DFT results

transition-state theory on HSE06-D3(BJ)//r2SCAN+rVV10 with a ωB97M-V cluster correction run on OH-terminated SiO2(101) (α-cristobalite, single silanols, 4.9 OH nm⁻²), etch step (*O)3SiH + HF(g) + H2O(g) → (*O)2SiHF + *OH + H2O(g) (HF breaking the Si-O back bond, with H2O as the proton's relay), lateral cell size: 1.63 nm² (remark: r2SCAN+rVV10 missed its lab check on barriers; the products lie above the transition state) finished: log10 of the rate constant of crossing the barrier in s⁻¹ (from the adsorbed state, 25 °C) = -8.0, log10 of the rate constant of crossing the barrier in s⁻¹ (from the adsorbed state, 250 °C) = 0.3, log10 of the rate constant of crossing the barrier in s⁻¹ (from the adsorbed state, 600 °C) = 4.7
r²SCAN run on O_i in amorphous InGaZnO4 generated with a cooling rate of 3 K/ps, at a site where it rests at charge 0 as a peroxide ion, with O bonded to Ga at 1.98 Å, In at 2.39 Å, In at 2.48 Å, and O bonded to Zn at 2.09 Å, Zn at 2.12 Å, Ga at 2.13 Å (remark: a learned potential made the glass; not checked against measurements, and a related check on crystals missed; one site in one model; includes a lasting rearrangement of the glass) finished: transition level above valence band (0/-2) = 0.95 eV
ωB97M-V//r2SCAN+rVV10 run on atomic Br adsorbed on hydroxylated monoclinic HfO2(-111), with 2.3 terminal OH and 2.3 bridging OH per nm², coverage 0.76 per nm² (remark: not checked against measurements) finished: adsorption energy (negative if bound) = -0.67 eV, adsorption energy (against half a free Br2 molecule) = 0.35 eV
transition-state theory on rev-vdW-DF2//r2SCAN+rVV10 run on a-Si3N4 with 4.3 NH2/nm² and 4.3 NH/nm², reaction PhSH → SPh* + H* (by S-H scission, opening one of the surface's Si-N bonds; PhSH = benzenethiol), 1.16 nm² supercell, gas pressure 10 Pa (remark: this method missed its lab check on sticking probabilities; a lower path may exist; its edge-sharing tetrahedra may be unusually reactive; one patch of a glass that a learned potential made; the slab has a lower form; with estimated vibrations) finished: log10 of the rate constant of the reaction from the adsorbed state in s⁻¹ (250 °C) = 4.8
HSE06 (partly with r2SCAN force constants) + T-matrix and Boltzmann transport run on zinc-blende InAs (F-43m), H on As's site, charge +2, H relaxed off the site, like an interstitial beside a vacancy, no free-carrier scattering, 1e20 defects/cm³ (remark: the same calculation in r2SCAN missed its lab check on dopants that give free carriers; the defect's scattering is probably a little low) finished: lattice thermal conductivity at 300 K (with only the defect's force-constant change) = 9.01 W/(m K)
PBEsol run on Mn_6 adsorbed on a 2D h-BN monolayer, minimum-energy configuration found, non-reacted with the surface (remark: the same calculation in r2SCAN+rVV10 missed its lab check; a cluster changed between flat and heaped in this method) finished: binding energy per atom against isolated adatoms (positive if bound) = 2.02 eV, binding energy per atom against free atoms (positive if bound) = 2.10 eV, energy to split into adsorbed clusters of 4 and 2 atoms = 5.10 eV, energy to split into adsorbed clusters of 3 and 3 atoms = 5.90 eV
r2SCAN+rVV10 run on initially bare bixbyite In2O3(111), after replacing 0.6 O per nm² by 2 Br each, 1.78 nm² cell finished: shift of the vacuum level from the unmodified surface (against the potential deep in the slab) = 0.23 eV
harmonic transition-state theory on rev-vdW-DF2 run on dissociation of adsorbed CH3C(C)CH3 into adsorbed CH3C(C)CH2 and H on Rh(111) (remark: this method missed its lab check on barriers) finished: log10 of the forward rate constant in s⁻¹ (200 °C) = 6.5, log10 of the forward rate constant in s⁻¹ (300 °C) = 7.6, log10 of the forward rate constant in s⁻¹ (400 °C) = 8.4, log10 of the backward rate constant in s⁻¹ (300 °C, per site at unit coverages) = 7.2
optB88-vdW//rev-vdW-DF2 run on oxygen adatom layer on the RhAl(110) surface exposing both aluminum and rhodium, periodic surface cell of 1.01 square nanometres (remark: not checked against measurements; the surface itself rearranges; at best metastable in rev-vdW-DF2; lies above a mixture of thinner and denser layers in rev-vdW-DF2; may be far too high, as forms that rebuild the surface were set aside) finished: mean formation energy per adsorbate (13.8 per nm², against O2(g)) = -2.73 eV
r²SCAN run on monoclinic (P21/c) Hf0.5Zr0.5O2 with uncompensated vacancies on 3.12% of the O sites, clamped to the polar phase's (001) plane at +2% biaxial strain, in its own lowest orientation, one quasi-random Hf16Zr16O62 cell (remark: not checked against measurements) finished: shortest edge of the pseudocubic cell = 5.141 Å, middle edge of the pseudocubic cell = 5.154 Å, longest edge of the pseudocubic cell = 5.366 Å
r2SCAN+rVV10 run on bare NiSi(010), in the setting Pnma, whose b is the shortest axis, Cl atom (in Cl4Mo; bonded to Mo, and to Si of the surface; one of 2 alike) of reacted MoCl5 (split into Cl4Mo (on Ni and Si) and Cl (on Si)), coverage 0.89 per nm² (remark: the thin slab distorts; the surface is metastable, as it has a lower form; other products may be lower) finished: bond length Cl-Mo = 2.54 Å, bond length Cl-Si (to the surface) = 2.28 Å, height above the adsorbate-free surface's top heavy atom = 2.1 Å
PBEsol run on wurtzite GaN with Mg on 8.33% of the cation sites and Zr on 8.33% of the cation sites, (0001) film at -2% biaxial strain, one quasi-random Ga40Mg4Zr4N48 cell, single domain (remark: not checked against measurements) finished: piezoelectric constant e33 = 0.90 C/m², piezoelectric constant e31 = -0.66 C/m², piezoelectric constant e15 = -0.42 C/m², piezoelectric constant e31,f of a clamped film = -0.95 C/m²
DD-PBE0 on HSE06 geometries run on diamond cubic Si (Fd-3m), As on Si's site next to Pt on Si's site, charge 0, spin 1/2, about Cs symmetry, nucleus: Si with 1 Pt at 2.33 Å and 3 Si at 2.33 to 2.40 Å, 2.33 Å from the atom with the most spin, mean of 2 alike (remark: the isotropic part lacks core polarization) finished: isotropic ²⁹Si hyperfine coupling a = -76.7 MHz, axial ²⁹Si hyperfine coupling b (A∥ = a + 2b) = -15.6 MHz
r2SCAN on r2SCAN+rVV10 geometries run on O(2×1)/Mo(110) with threefold-hollow adsorption at θ_O = 0.5, surface Mo atom (bonded to O and 10 Mo, and to C of the adsorbate; 1.0 Å below the adsorbate-free surface's top heavy atom) beside intact adsorbed Mo(CO)6, adsorbed at a surface density of 0.89 × 10¹⁴ per cm² (remark: at best metastable, as a reacted form is lower) finished: Bader charge of Mo (ground state) = 0.64 e, Bader charge of Mo (with the core hole, counting its charge) = 0.17 e
PBEsol ΔSCF on r2SCAN+rVV10 geometries run on pristine TiN (100) facet, O atom (in CO; bonded to C) of the adsorbed product of the step Ru(dmbd)(CO)3 → Ru(dmbd)(CO)2* + CO* (dmbd = 2,3-dimethylbutadiene), adsorbed at a surface density of 0.86 × 10¹⁴ per cm² (remark: its lab check passed, but had no case like this; the product may have lower forms) finished: core-level O 1s binding energy (from the Fermi level, calibrated to one measured line) = 532.98 eV
HSE06 on r2SCAN geometries run on amorphous Ga-Zn-O with Ga:Zn = 1:5, Zn atom (bonded to 4 O at 1.90 to 2.02 Å), undefected host, quenched structure no. 1 (remark: such values missed their lab check; a learned potential made the glass) finished: quadrupole coupling C_Q of ⁶⁷Zn = 18.1 MHz
r²SCAN run on ordinary In–O bond in the vicinity of the interface of amorphous Al2O3 on amorphous InGaZnO4, 2.0 Å into the amorphous InGaZnO4 from interface 1, total charge 0, reaction: In-O + NH3 → In-NH2 + H-O (remark: one path at one site in one model; the bonds that change differ from those named; an end point may not be fully relaxed; more than one step, with one saddle converged; not checked against measurements) finished: forward barrier = 1.02 eV
rev-vdW-DF2 run on Pt lattice-matched in-plane to an Au(110) substrate (remark: the same calculation in r2SCAN+rVV10 missed its lab check on wetting) finished: energy per atom to add monolayer 1 from the unstrained bulk metal (negative if it wets) = 0.72 eV, change in surface energy from the first monolayer, against the bulk metal = 0.95 J/m², energy per atom to bury the first monolayer under the substrate's top layer = -0.40 eV
DD-PBE0 run on a-In-Ga-Zn-O (In:Ga:Zn = 3:2:1) containing an O_i defect, at a site where it rests at charge 0 as a peroxide ion, with O bonded to In at 2.14 Å, In at 2.14 Å, and O bonded to Zn at 1.96 Å, In at 2.24 Å, Zn at 2.30 Å (remark: a learned potential made the glass; not checked against measurements, and a related check on crystals missed; one site in one model) finished: transition level below conduction band (0/-2) = 1.43 eV, transition level above valence band (0/-2) = 1.84 eV
r2SCAN+rVV10 run on perovskite BaTiO3 with 3 Hf for Ti in 8 formula units, one quasi-random cell, stress-free, space group Cm, pseudocubic axes a ≤ b ≤ c (remark: this method missed its lab check; the cell is polar, so this may be a frozen ferroelectric's response) finished: soft-mode frequency along a = 169 cm-1, soft-mode frequency along b = 162 cm-1, soft-mode frequency along c = 162 cm-1, soft-mode share of the ionic permittivity along a = 0.45, soft-mode share of the ionic permittivity along b = 0.18, soft-mode share of the ionic permittivity along c = 0.18
transition-state theory on r2SCAN-D4//PBE0-D3(BJ) run on the gas-phase reaction Sn(nBu)Cl3 → SnHCl3 + C4H8, C4H8: 1-butene (remark: not checked against measurements) finished: log10 of the high-pressure rate constant in s⁻¹ (200 °C) = -16.7, log10 of the high-pressure rate constant in s⁻¹ (300 °C) = -11.4, log10 of the high-pressure rate constant in s⁻¹ (400 °C) = -7.7
r²SCAN run on amorphous In-Ga oxide (In:Ga = 2:1), In atom (with a share of the trapped electrons; neighbours O at 2.19, 2.25, 2.27, 2.31 and 2.34 Å; nearest metal In at 2.97 Å; 4.12 Å from the defect) at interstitial H (charge -1; as a hydroxyl; nearest metals In at 2.4 Å, In at 2.6 Å, In at 2.7 Å, In at 2.8 Å and Ga at 3.1 Å) (remark: a learned potential made the glass; metals trap two of the electrons, and in HSE06 such forms are almost never as stable as charge +1) finished: gain of s electrons in the atom's sphere (relative to the same atom without the defect) = 0.10
transition-state theory on rev-vdW-DF2//r2SCAN+rVV10 (no better than guessing on published processes) run on clean (110) surface of molybdenum in comparison with amorphous SiO2 bearing 4.1 OH per square nanometer, initial uptake of tricarbonyl(cycloheptatriene)molybdenum after the inhibitor pyridine (100 Pa; a layer with a one-molecule gap in each cell wherever it stays), at 10 Pa precursor (remark: this method missed its lab check on sticking probabilities; first steps on ideal surfaces, not a film's selectivity; one patch of a glass that a learned potential made; the limits are for a further step that takes 1 s or no time; the slab has a lower form; this approach missed its lab check on selectivity; uptake on Mo(110) is rough; uptake on SiO2 may be too low) finished: lower limit of log10 of the uptake rate on Mo(110) over that on SiO2 (150 °C) = -12.3, lower limit of log10 of the uptake rate on Mo(110) over that on SiO2 (250 °C) = -10.3, lower limit of log10 of the uptake rate on Mo(110) over that on SiO2 (350 °C) = -9.0, upper limit of log10 of the uptake rate on Mo(110) over that on SiO2 (150 °C) = -10.5, upper limit of log10 of the uptake rate on Mo(110) over that on SiO2 (250 °C) = -6.5, upper limit of log10 of the uptake rate on Mo(110) over that on SiO2 (350 °C) = -3.7
r²SCAN run on a-In-Ga-Zn-O (In:Ga:Zn = 3:1:1) containing an O_i defect, charge 0, as a peroxide ion, with O bonded to Ga at 2.08 Å, In at 2.11 Å, and O bonded to In at 2.18 Å, In at 2.24 Å, In at 2.43 Å (remark: a learned potential made the glass) finished: O-O bond length = 1.460 Å, highest harmonic wavenumber of the defect's atoms, with the host held = 924 cm-1, mean Bader charge of that O = -0.70 e